Within PET-OMat-S+D3(BJ) (machine-learned potential), SnZnO₂ (P4mm) (at 2 GPa) is found to have a lowest optical phonon at the zone centre (negative if imaginary) of 145.6 cm⁻¹.
Within LDA, AlTaN₂ (P3̄m1) (remark: doubtful: it includes the strain energy of another functional's geometry) is found to have a formation energy of -1.56 eV per atom.